First-principles data

When rhombohedral barium hexafluorozirconate (R3̄, no. 148) is calculated with DFT (r2SCAN), the per-atom electron population of the occupied Ba(5p) states is 6.0, the normalized first moment of the occupied Ba 5p projected density of states about the VBM is -8.16 eV, the per-atom electron population of the occupied Zr(4d) states is 1.5, the normalized first moment of the occupied Zr 4d projected density of states about the VBM is -2.23 eV, the per-atom electron population of the occupied F(2p) states is 5.6 and the normalized first moment of the occupied F 2p projected density of states about the VBM is -1.13 eV. We ran DFT (r2SCAN) on TiPdCu2Zn (P21/m) and found that its per-atom electron population of the occupied Zn(3d) states is 10 and its centre of gravity of the occupied Zn 3d states with respect to the Fermi energy is -7.77 eV. When YCo4Ge (Cmmm) is calculated with DFT (r2SCAN), the per-atom electron population of the occupied Ge(4p) states is 3.3 and the centre of gravity of the occupied Ge 4p states with respect to the Fermi energy is -3.87 eV. When Ti2MnNiPt2Al2 (P-4m2) is calculated with DFT (r2SCAN), the per-atom electron population of the occupied Ti(3d) states is 2.9, the centre of gravity of the occupied Ti 3d states with respect to the Fermi energy is -3.00 eV, the per-atom electron population of the occupied Mn(3d) states is 6.1, the centre of gravity of the occupied Mn 3d states with respect to the Fermi energy is -1.65 eV, the per-atom electron population of the occupied Ni(3d) states is 8.9 and the centre of gravity of the occupied Ni 3d states with respect to the Fermi energy is -2.08 eV. When Tl4OBrF (P21/m) is calculated with r2SCAN+rVV10, the per-atom electron population of the occupied Tl(6s) states is 1.7, the normalized first moment of the occupied Tl 6s projected density of states about the VBM is -3.70 eV, the per-atom electron population of the occupied Tl(6p) states is 0.8, the normalized first moment of the occupied Tl 6p projected density of states about the VBM is -2.67 eV, the per-atom electron population of the occupied O(2p) states is 4.9 and the normalized first moment of the occupied O 2p projected density of states about the VBM is -1.78 eV. We ran r2SCAN+rVV10 on tetragonal Ba₂Sr₄Bi₃F₂ (I4/mmm, no. 139) and found that its per-atom electron population of the occupied F(2p) states is 5.8 and its centre of gravity of the occupied F 2p states with respect to the Fermi energy is -8.40 eV. We ran DFT (r2SCAN) on trigonal RaFeIO₆ (P312, no. 149) and found that its per-atom electron population of the occupied Fe(3d) states is 5.7, its normalized first moment of the occupied Fe 3d projected density of states about the VBM is -4.10 eV, its per-atom electron population of the occupied I(5p) states is 1.4, its normalized first moment of the occupied I 5p projected density of states about the VBM is -6.65 eV, its per-atom electron population of the occupied O(2p) states is 5.1 and its normalized first moment of the occupied O 2p projected density of states about the VBM is -3.05 eV. When rhombohedral Na₄Cd₃PaO₈ (R3̄m, no. 166) is calculated with DFT (r2SCAN), the per-atom electron population of the occupied Cd(4d) states is 9.9, the centre of gravity of the occupied Cd 4d states with respect to the Fermi energy is -6.58 eV, the per-atom electron population of the occupied Pa(6d) states is 1.7, the centre of gravity of the occupied Pa 6d states with respect to the Fermi energy is -3.21 eV, the per-atom electron population of the occupied Pa(5f) states is 1.6 and the centre of gravity of the occupied Pa 5f states with respect to the Fermi energy is -1.60 eV. We ran DFT (r2SCAN) on monoclinic Sc₄Co₂Ga₅ (P2/m, no. 10) and found that its per-atom electron population of the occupied Ga(4p) states is 2.3 and its centre of gravity of the occupied Ga 4p states with respect to the Fermi energy is -2.81 eV. We ran DFT (r2SCAN) on Mg6IrPt5 (P2/m) and found that its per-atom electron population of the occupied Ir(5d) states is 8.6, its centre of gravity of the occupied Ir 5d states with respect to the Fermi energy is -2.08 eV, its per-atom electron population of the occupied Pt(5d) states is 9.4 and its centre of gravity of the occupied Pt 5d states with respect to the Fermi energy is -3.29 eV. We ran DFT (r2SCAN) on YPdSn3 (I4mm) and found that its per-atom electron population of the occupied Sn(5p) states is 2.7 and its centre of gravity of the occupied Sn 5p states with respect to the Fermi energy is -3.52 eV. We ran r2SCAN+rVV10 on monoclinic aluminum monotelluride (C2/m, no. 12) and found that its per-atom electron population of the occupied Al(3p) states is 1.9, its per-atom electron population of the occupied Te(5s) states is 1.7, its normalized first moment of the occupied Te 5s projected density of states about the VBM is -11.13 eV, its per-atom electron population of the occupied Te(5p) states is 4.3 and its normalized first moment of the occupied Te 5p projected density of states about the VBM is -2.68 eV. We ran r2SCAN+rVV10 on triclinic C₃₀H₂₆CuN₄O₄ (P1̄, no. 2) and found that its per-atom electron population of the occupied C(2p) states is 2.8, its normalized first moment of the occupied C 2p projected density of states about the VBM is -4.94 eV, its per-atom electron population of the occupied O(2p) states is 4.7 and its normalized first moment of the occupied O 2p projected density of states about the VBM is -3.57 eV. When CaBi2B4O10 (P-1) is calculated with DFT (r2SCAN), the per-atom electron population of the occupied O(2p) states is 5.0 and the normalized first moment of the occupied O 2p projected density of states about the VBM is -3.15 eV. When tetragonal CuAu₃ (I4/mmm, no. 139) is calculated with DFT (r2SCAN), the per-atom electron population of the occupied Cu(3d) states is 9.8, the centre of gravity of the occupied Cu 3d states with respect to the Fermi energy is -2.33 eV, the per-atom electron population of the occupied Au(5d) states is 9.8 and the centre of gravity of the occupied Au 5d states with respect to the Fermi energy is -4.57 eV. When Ag2ScSn3Te6 (C2/m) is calculated with r2SCAN+rVV10, the per-atom electron population of the occupied Ag(4d) states is 9.9, the centre of gravity of the occupied Ag 4d states with respect to the Fermi energy is -4.22 eV, the per-atom electron population of the occupied Sc(3d) states is 1.7, the centre of gravity of the occupied Sc 3d states with respect to the Fermi energy is -2.43 eV, the per-atom electron population of the occupied Sn(5s) states is 1.8 and the centre of gravity of the occupied Sn 5s states with respect to the Fermi energy is -6.23 eV.